Simulation summary

Within r2SCAN with spin-orbit coupling, zinc tin antimonide (ZnSnSb2) in No. 160 (temperature: 300, doping: 20) is found to have a conductivity effective mass at an electron concentration of 10²⁰ cm⁻³ and 300 K of 0.19 m_0 and a conductivity effective mass at a hole concentration of 10²⁰ cm⁻³ and 300 K of 0.39 m_0.

Li2Hf2IrPtAlSn in No. 160 (temperature: 300, doping: 20) was studied in r2SCAN with spin-orbit coupling, where its conductivity effective mass at an electron concentration of 10²⁰ cm⁻³ and 300 K equals 2.83 m_0, its (S²σ)_max for electron doping (CRTA, τ = 10 fs, T = 300 K) equals 26.6 μW/(cm K²), its maximum n-type power factor along the best axis at room temperature (τ = 10 fs) equals 34.1 μW/(cm K²), its conductivity effective mass at a hole concentration of 10²⁰ cm⁻³ and 300 K equals 1.15 m_0, its peak thermoelectric power factor (PF) for holes at room temperature with a constant relaxation time of 10 fs equals 39.1 μW/(cm K²) and its p-type PF_max (best axis, 300 K, τ = 10 fs) equals 43.0 μW/(cm K²).

Within r2SCAN with spin-orbit coupling, CsKAg4Te2Se in No. 12 (temperature: 300, doping: 20) is found to have a conductivity effective mass at an electron concentration of 10²⁰ cm⁻³ and 300 K of 0.57 m_0, a (S²σ)_max for electron doping (CRTA, τ = 10 fs, T = 300 K) of 2.2 μW/(cm K²), a maximum n-type power factor along the best axis at room temperature (τ = 10 fs) of 3.7 μW/(cm K²), a conductivity effective mass at a hole concentration of 10²⁰ cm⁻³ and 300 K of 0.44 m_0, a peak thermoelectric power factor (PF) for holes at room temperature with a constant relaxation time of 10 fs of 5.6 μW/(cm K²) and a p-type PF_max (best axis, 300 K, τ = 10 fs) of 14.8 μW/(cm K²).